Relaxed structures from a DFT study of HCOOH adsorbed on a free monolayer of WS2

They can include metastable forms and reference structures, such as a clean host or a free molecule. Learned potentials proposed many of the starting structures, and made any amorphous part.

A slab (CH2O2S32W16), relaxed in r2SCAN+rVV10 with the first atom held:
53
Lattice="12.6823 0 0 -6.3411 10.9832 0 0 0 20" pbc="T T F"
S 1.585 0.915 5
S 4.755 0.914 4.999
S 7.927 0.914 4.998
S 11.098 0.914 4.999
S 0 3.66 4.999
S 3.171 3.661 5
S 6.34 3.662 5.003
S 9.512 3.66 4.998
S -1.585 6.405 4.998
S 1.584 6.405 4.997
S 4.756 6.406 4.997
S 7.925 6.406 4.999
S -3.172 9.152 4.998
S -0.001 9.152 4.998
S 3.171 9.153 4.998
S 6.341 9.151 5
W 0 1.83 6.562
W 3.171 1.83 6.562
W 6.341 1.826 6.56
W 9.512 1.829 6.56
W -1.585 4.576 6.561
W 1.585 4.576 6.562
W 4.752 4.58 6.564
W 7.93 4.577 6.561
W -3.171 7.321 6.559
W 0 7.321 6.56
W 3.171 7.321 6.558
W 6.339 7.32 6.564
W -4.757 10.067 6.562
W -1.586 10.067 6.561
W 1.585 10.067 6.561
W 4.756 10.067 6.562
S 1.585 0.914 8.124
S 4.755 0.913 8.124
S 7.927 0.913 8.123
S 11.097 0.914 8.124
S 0 3.661 8.124
S 3.169 3.661 8.126
S 6.34 3.659 8.118
S 9.514 3.659 8.123
S -1.586 6.407 8.123
S 1.586 6.407 8.123
S 4.751 6.411 8.125
S 7.928 6.408 8.123
S -3.171 9.151 8.123
S 0 9.151 8.123
S 3.17 9.15 8.123
S 6.34 9.151 8.126
H 7.273 4.021 10.399
O 6.223 5.99 11.038
O 7.748 4.336 11.19
C 7.161 5.473 11.58
H 7.669 5.868 12.471

A slab (CH2O2S32W16), relaxed in r2SCAN+rVV10 with the first atom held:
53
Lattice="12.6823 0 0 -6.3411 10.9832 0 0 0 20" pbc="T T F"
S 1.585 0.915 5
S 4.756 0.915 5.001
S 7.926 0.916 5
S 11.096 0.916 4.999
S -0.001 3.662 4.999
S 3.171 3.66 4.999
S 6.341 3.661 5
S 9.511 3.662 5.001
S -1.586 6.408 5.001
S 1.585 6.409 5
S 4.755 6.409 5.005
S 7.927 6.408 5.002
S -3.17 9.153 5.002
S 0 9.153 5.001
S 3.17 9.153 4.998
S 6.342 9.152 5
W 0 1.831 6.562
W 3.171 1.83 6.562
W 6.341 1.831 6.563
W 9.511 1.831 6.562
W -1.586 4.577 6.563
W 1.585 4.577 6.56
W 4.755 4.573 6.562
W 7.926 4.577 6.564
W -3.17 7.323 6.564
W 0 7.323 6.564
W 3.166 7.327 6.566
W 6.345 7.325 6.564
W -4.756 10.069 6.563
W -1.585 10.068 6.564
W 1.586 10.068 6.562
W 4.754 10.068 6.561
S 1.585 0.916 8.124
S 4.756 0.915 8.125
S 7.927 0.915 8.125
S 11.097 0.915 8.124
S 0 3.662 8.124
S 3.168 3.66 8.124
S 6.341 3.661 8.126
S 9.512 3.661 8.125
S -1.585 6.407 8.126
S 1.583 6.405 8.125
S 4.755 6.408 8.12
S 7.928 6.407 8.127
S -3.17 9.154 8.126
S 0.002 9.153 8.127
S 3.171 9.157 8.126
S 6.34 9.156 8.126
H 4.065 5.862 10.42
O 2.714 7.651 11.03
O 3.605 5.589 11.236
C 2.818 6.605 11.609
H 2.277 6.338 12.528

A slab (CH2O2S32W16), relaxed in r2SCAN+rVV10 with the first atom held:
53
Lattice="12.6823 0 0 -6.3411 10.9832 0 0 0 20" pbc="T T F"
S 1.585 0.915 5
S 4.754 0.915 5.001
S 7.925 0.915 4.999
S 11.096 0.917 4.998
S 0 3.662 5
S 3.17 3.661 5.002
S 6.339 3.661 5
S 9.511 3.662 4.998
S -1.586 6.407 5
S 1.584 6.407 5.001
S 4.756 6.407 5.006
S 7.926 6.408 4.998
S -3.172 9.152 5
S -0.002 9.152 5
S 3.168 9.153 4.998
S 6.342 9.152 4.999
W -0.001 1.831 6.562
W 3.17 1.83 6.564
W 6.34 1.83 6.563
W 9.511 1.831 6.561
W -1.586 4.577 6.562
W 1.585 4.577 6.564
W 4.755 4.572 6.565
W 7.926 4.578 6.56
W -3.172 7.321 6.562
W -0.001 7.322 6.563
W 3.167 7.325 6.562
W 6.346 7.324 6.565
W -4.756 10.068 6.562
W -1.587 10.067 6.563
W 1.584 10.068 6.562
W 4.755 10.068 6.559
S 1.584 0.915 8.125
S 4.755 0.914 8.126
S 7.926 0.915 8.124
S 11.096 0.915 8.123
S -0.002 3.661 8.125
S 3.169 3.66 8.127
S 6.344 3.66 8.126
S 9.51 3.662 8.123
S -1.587 6.407 8.125
S 1.584 6.408 8.126
S 4.756 6.409 8.121
S 7.929 6.404 8.125
S -3.173 9.151 8.126
S -0.001 9.153 8.125
S 3.17 9.156 8.124
S 6.339 9.157 8.123
H 4.796 7.384 10.419
O 7.019 7.679 11.039
O 4.787 7.953 11.212
C 6.057 8.138 11.59
H 6.089 8.778 12.482

A slab (CH2O2S32W16), relaxed in r2SCAN+rVV10 with the first atom held:
53
Lattice="12.6823 0 0 -6.3411 10.9832 0 0 0 20" pbc="T T F"
S 1.585 0.915 5
S 4.757 0.915 5
S 7.926 0.915 4.997
S 11.096 0.915 5
S 0 3.66 4.999
S 3.17 3.66 4.998
S 6.341 3.66 4.998
S 9.511 3.659 5.003
S -1.585 6.407 4.998
S 1.585 6.406 4.998
S 4.756 6.407 4.997
S 7.926 6.407 4.998
S -3.171 9.153 4.999
S -0.001 9.152 4.998
S 3.172 9.152 4.997
S 6.341 9.153 4.999
W -0.001 1.83 6.562
W 3.172 1.83 6.562
W 6.343 1.829 6.563
W 9.509 1.825 6.564
W -1.582 4.578 6.561
W 1.586 4.576 6.561
W 4.756 4.576 6.559
W 7.923 4.578 6.561
W -3.17 7.322 6.561
W 0 7.322 6.561
W 3.171 7.322 6.56
W 6.341 7.322 6.561
W -4.756 10.068 6.562
W -1.585 10.068 6.562
W 1.585 10.068 6.558
W 4.756 10.067 6.562
S 1.586 0.915 8.124
S 4.758 0.915 8.126
S 7.925 0.908 8.124
S 11.097 0.913 8.126
S 0.001 3.661 8.124
S 3.172 3.661 8.123
S 6.338 3.661 8.123
S 9.513 3.661 8.118
S -1.585 6.408 8.124
S 1.586 6.407 8.123
S 4.756 6.406 8.123
S 7.926 6.409 8.123
S -3.17 9.153 8.124
S 0.001 9.153 8.123
S 3.169 9.152 8.123
S 6.341 9.152 8.124
H 8.718 4.228 10.408
O 7.476 2.371 11.043
O 8.201 4.502 11.188
C 7.473 3.448 11.574
H 6.868 3.715 12.451
